an isolated pair of neutral O and Se atoms, lowest electronic state found, head-on collision, by centre-of-mass energy by scalar-relativistic CCSD(T) (remark: not checked against measurements) → distance of closest approach (at 1000 eV) 0.4092 Å, distance of closest approach (at 3000 eV) 0.2637 Å
fluorine–indium neutral-atom pair in isolation, energies in the center-of-mass system, collision at zero impact parameter, lowest state found by scalar-relativistic Hartree-Fock (remark: not checked against measurements) → distance of closest approach (at 1000 eV) 0.4806 Å, distance of closest approach (at 3000 eV) 0.3129 Å
lithium–chromium neutral-atom pair in isolation, energies in the center-of-mass system, collision at zero impact parameter, lowest state found by scalar-relativistic LDA (remark: not checked against measurements) → distance of closest approach (at 1000 eV) 0.2568 Å, distance of closest approach (at 3000 eV) 0.1442 Å
an isolated pair of neutral N and Ca atoms, lowest electronic state found, head-on collision, by centre-of-mass energy by scalar-relativistic MP2 (remark: not checked against measurements; the basis may hold a barely bound electron too tightly) → distance of closest approach (at 300 eV) 0.545 Å
chromium–molybdenum neutral-atom pair in isolation, energies in the center-of-mass system, collision at zero impact parameter, lowest state found by scalar-relativistic LDA (remark: not checked against measurements) → distance of closest approach (at 1000 eV) 0.588 Å, distance of closest approach (at 3000 eV) 0.407 Å
helium–sulfur neutral-atom pair in isolation, energies in the center-of-mass system, collision at zero impact parameter, lowest state found by scalar-relativistic r2SCAN (remark: not checked against measurements) → distance of closest approach (at 1000 eV) 0.1763 Å, distance of closest approach (at 3000 eV) 0.0893 Å
aluminum–iron neutral-atom pair in isolation, energies in the center-of-mass system, collision at zero impact parameter, lowest state found by scalar-relativistic PBE0 (remark: not checked against measurements) → distance of closest approach (at 1 eV) 1.778 Å, distance of closest approach (at 3 eV) 1.625 Å, distance of closest approach (at 10 eV) 1.388 Å, distance of closest approach (at 30 eV) 1.138 Å, distance of closest approach (at 100 eV) 0.883 Å, distance of closest approach (at 300 eV) 0.658 Å
nitrogen–silver neutral-atom pair in isolation, energies in the center-of-mass system, collision at zero impact parameter, lowest state found by scalar-relativistic PBE0 (remark: not checked against measurements) → distance of closest approach (at 1000 eV) 0.4355 Å, distance of closest approach (at 3000 eV) 0.2812 Å